{"formula": "HfO₂", "sg": "Pca2₁", "case": "N_O defect, charge 0, spin 1/2, on the O site with 3 Hf at a mean 2.10 Å, about C1 symmetry, nucleus: O with 3 Hf at 2.04 to 2.16 Å, 2.67 Å from the atom with the most spin", "xc": "r²SCAN on HSE06 geometries", "remark": "the electron may be partly the host's own", "¹⁷O C_Q [MHz]": 1.71, "N↑ − N↓ in the atom's Voronoi cell [electrons]": 0.047}